Computed values

formula & case & theory & remark & energy of the proposed path's top relative to the gas-phase reactant [eV] \\
\hline
RhCl3* → RhCl2* + Cl* on Rh(111) already carrying 15.9 × 10¹⁴ Zn adatoms/cm² & periodic surface cell of 1.01 square nanometres & optB88-vdW//rev-vdW-DF2 & the same calculation in rev-vdW-DF2 missed its lab check on clean surfaces' barriers; no saddle, as the path falls straight to the products; a reactant or product has no intact minimum & -1.83 \\
RuOF4* → RuF4* + O* on Ru(0001) already carrying 13.8 × 10¹⁴ Al adatoms/cm² & periodic surface cell of 1.02 square nanometres & optB88-vdW//rev-vdW-DF2 & the same calculation in rev-vdW-DF2 missed its lab check on clean surfaces' barriers; no saddle, as the path falls straight to the products; further bonds break past the saddle; the top lies below the separated reactants or products & -8.16 \\
the reaction Si2H6* → 2 SiH3* on Si-terminated CoSi2(111) precovered with 9.9 Cl per nm² & 1.12 nm² cell & rev-vdW-DF2 & this method missed its lab check on clean surfaces' barriers; the layer has a lower arrangement that the search missed; the surface itself rearranges; the layer rearranges into a higher form than its reference, and a lower one may exist; may include a further rebuilding of the surface; no saddle, and the path may rise further & 3.92 \\
reaction Ni(PF3)4* → Ni(PF3)3* + PF3* on Ni/Si-terminated NiSi(111) precovered with 2.6 N(CH3)2 per nm² & periodic surface cell of 1.54 square nanometres & RPBE//rev-vdW-DF2 & no saddle was found on the path & 1.94 \\
the reaction IrCl(CO)3* → Ir(CO)3* + Cl* on Ir(111) precovered with 5.8 CH3 per nm² & 1.03 nm² cell & rev-vdW-DF2 & this method missed its lab check on clean surfaces' barriers; no saddle, as the path falls straight to the products & -2.15 \\